DFT results

* orthorhombic LaRuSn (Pnma, orthorhombic): r2SCAN meta-GGA real dielectric function ε$_1$(633 nm) 6.3, imaginary part of the dielectric constant at a wavelength of 633 nm 18
* orthorhombic Ta$_2$Rh$_3$Ir$_3$ (Pmmm, orthorhombic): r2SCAN meta-GGA cell volume per atom 14.6 Å³/atom
* Ir2ZnGa2 (P4/mbm): r2SCAN meta-GGA intensity reflection coefficient at 450 nm 48 %, intensity reflection coefficient at 550 nm 53 %, intensity reflection coefficient at 633 nm 55 %, intensity reflection coefficient at 650 nm 55 %
* La2Ni3Ga (Fmmm): r2SCAN meta-GGA optical absorption per unit volume of a small spherical particle in water between 400 and 700 nm 16 μm²/μm³, optical absorption per unit volume of a small spherical particle in water between 700 and 1350 nm 4.6 μm²/μm³
* trigonal GaGeSb (P$\bar{3}$m1, trigonal): r2SCAN+rVV10 intensity reflection coefficient at 450 nm 46 %, intensity reflection coefficient at 550 nm 43 %, intensity reflection coefficient at 633 nm 43 %, intensity reflection coefficient at 650 nm 43 %
* rhombohedral La$_7$SbBr$_{12}$ (R$\bar{3}$, rhombohedral): r2SCAN+rVV10 plasma energy 1.03 eV, root-mean-square Fermi velocity 1.93 ×10⁵ m/s, electrical resistivity times electron MFP 97.9 ×10⁻¹⁶ Ω m², minimum plasma frequency 0.69 eV, Drude plasma energy (maximum over directions) 1.49 eV, product of resistivity and electron mean free path along the most favourable axis 51.7 ×10⁻¹⁶ Ω m²
* monoclinic UMg2Na2S6 (C2/m, No. 12): r2SCAN meta-GGA electron DOS effective mass 34 m0, electron effective density of states (Nc) at room temperature 4.9e+21 cm^-3, energy separation to the next conduction band 0.27 eV, hole effective mass m$_p$* 1.3 m0, DOS effective mass m*$_{DOS}$ (holes) 2.0 m0, effective density of states in the valence band at room temperature 7.3e+19 cm^-3
* MgAg4Sn (Cmmm): r2SCAN meta-GGA 4d-projected local density of states at the Fermi level per eV per silver atom 0.042, 5s-projected local density of states at the Fermi level per eV per tin atom 0.065, 5p-projected local density of states at the Fermi level per eV per tin atom 0.58
* trigonal SrPrIO$_6$ (P$\bar{3}$1c, trigonal): r2SCAN meta-GGA electron DOS effective mass 0.68 m0, electron effective density of states (Nc) at room temperature 1.4e+19 cm^-3, energy separation to the next conduction band 0.44 eV, hole effective mass m$_p$* 6.3 m0, DOS effective mass m*$_{DOS}$ (holes) 8.5 m0, effective density of states in the valence band at room temperature 6.2e+20 cm^-3
* BaPbIn2Br6 (R3): r2SCAN + spin-orbit coupling r2SCAN band gap with spin-orbit coupling 2.12 eV
* TbCo2B2 (I4/mmm): r2SCAN meta-GGA maximum ρλ over the transport axes 19.1 ×10⁻¹⁶ Ω m²
* orthorhombic TlH$_2$PO$_3$ (Pna2$_1$, orthorhombic): r2SCAN meta-GGA electron DOS effective mass 0.85 m0, electron effective density of states (Nc) at room temperature 2e+19 cm^-3, energy separation to the next conduction band 0.51 eV, hole effective mass m$_p$* 2.8 m0, DOS effective mass m*$_{DOS}$ (holes) 4.6 m0, effective density of states in the valence band at room temperature 2.5e+20 cm^-3